First-principles data

amorphous HfO2 with 6.7 OH per nm², reaction Hf(NMe2)4 → HfC8H24N4(H)* (in which the surface's O-H bond parts, with what it took from the surface in brackets; Hf(NMe2)4 = tetrakis(dimethylamido)hafnium) at a full inhibitor layer of bis(dimethylamino)dimethylsilane (bound by SiMe2(NMe2)2 + H* → SiC4H12N* + C2H7N; 1.7 per nm²), 1.19 nm² cell / rev-vdW-DF2//r²SCAN+rVV10 (remark: not checked against measurements; one patch of a glass that a learned potential made) / transition-state energy (relative to the separated reactants): -0.06 eV / activation barrier (from the adsorbed state): 0.69 eV / shift of the transition-state energy by the inhibitor (inhibited less uninhibited surface, each at its best site): 1.81 eV
bare C54-TiSi2(001), reaction [C4H9O3P]H* + MoCl5 → [C4H9O3P]MoCl4* + HCl at a full inhibitor layer of butylphosphonic acid (bound by BuPO3H2 → PC4H10O3* + H*; 3.8 per nm²), 1.57 nm² cell / optB88-vdW//r²SCAN+rVV10 (remark: not checked against measurements; from a constrained structure, not a true saddle; the constraint may raise the top; the products lie above the transition state; the slab has a lower form) / transition-state energy (relative to the separated reactants): -0.64 eV
amorphous Al$_{2}$O$_{3}$ with 7.2 OH/nm², reaction MoCl5 → MoCl4* + Cl* at a full inhibitor layer of bis(dimethylamino)dimethylsilane (bound by SiMe2(NMe2)2 + H* → SiC4H12N* + C2H7N; 1.8 per nm²), less one molecule per cell,, 1.11 nm² cell / HSE06-D3(BJ)//r²SCAN+rVV10 (remark: not checked against measurements; its electronic state is in doubt; one patch of a glass that a learned potential made; the slab has a lower form) / transition-state energy (relative to the separated reactants): -1.07 eV / activation barrier (from the adsorbed state): 0.72 eV / shift of the transition-state energy by the inhibitor (inhibited less uninhibited surface, each at its best site): 0.89 eV
bare Cu(111), reaction Hf(NMe2)4 → Hf(NMe2)3* + NMe2* (Hf(NMe2)4 = tetrakis(dimethylamido)hafnium) at a full inhibitor layer of hexafluoroacetylacetone (enol) (bound by Hhfac → C5HO2F6* + ½ H2; 2.7 per nm²), 1.48 nm² cell / r²SCAN+rVV10 (remark: not checked against measurements; from a constrained structure, not a true saddle; the inhibitors move aside, over an unknown barrier) / transition-state energy (relative to the separated reactants): 1.16 eV / activation barrier (from the adsorbed state): 1.80 eV
clean Ru(0001) surface, reaction [C5H5N]* + Ru(PhEt)(Et-chd) → [C5H5N]Ru(PhEt)* + Et-chd (Ru(PhEt)(Et-chd) = (1-ethyl-1,4-cyclohexadiene)(ethylbenzene)ruthenium) at a full inhibitor layer of pyridine (bound by pyridine → pyridine*; 2.5 per nm²), 1.57 nm² cell / optB88-vdW//r²SCAN+rVV10 (remark: not checked against measurements; from a constrained structure, not a true saddle) / transition-state energy (relative to the separated reactants): 0.96 eV / activation barrier (from the adsorbed state): 2.17 eV
a-Si$_{3}$N$_{4}$ with an areal density of 4.3 per nm² for NH$_{2}$ and 4.3 per nm² for NH, reaction N-H* + MoO2Cl2 → N-MoO2Cl* + HCl at a full inhibitor layer of benzenethiol (bound by PhSH + NH2* → C6H5S* + NH3; 3.4 per nm²), 1.16 nm² cell / optB88-vdW//r²SCAN+rVV10 (remark: not checked against measurements; its edge-sharing tetrahedra may be unusually reactive; one patch of a glass that a learned potential made; the slab has a lower form) / transition-state energy (relative to the separated reactants): 0.76 eV / activation barrier (from the adsorbed state): 1.39 eV / reaction energy (from the separated reactants to the adsorbed products): 0.30 eV / reaction energy (from the separated reactants to the separated products): 0.64 eV
clean W(110) surface, reaction HfCl4 → HfCl3* + Cl* at a full inhibitor layer of butylphosphonic acid (bound by BuPO3H2 → PC4H10O3* + ½ H2; 5.4 per nm²), less one molecule per cell,, 1.48 nm² cell / optB88-vdW//r²SCAN+rVV10 (remark: not checked against measurements; the inhibitors move aside, over an unknown barrier; the reference layer relaxed to a lower form; the top may be a constrained point on the way into the layer) / transition-state energy (relative to the separated reactants): 0.45 eV / shift of the transition-state energy by the inhibitor (inhibited less uninhibited surface, each at its best site): 2.90 eV
clean Mo(110) surface, reaction [C4H9S]* + Mo(MeCp)(CO)2(NO) → [C4H9S]Mo(MeCp)(CO)(NO)* + CO (Mo(MeCp)(CO)2(NO) = dicarbonyl(methylcyclopentadienyl)(nitrosyl)molybdenum) at a full inhibitor layer of butanethiol (bound by BuSH → C4H9S* + ½ H2; 5.9 per nm²), 1.54 nm² cell / optB88-vdW//r²SCAN+rVV10 (remark: not checked against measurements; from a constrained structure, not a true saddle) / transition-state energy (relative to the separated reactants): 4.98 eV / activation barrier (from the adsorbed state): 5.56 eV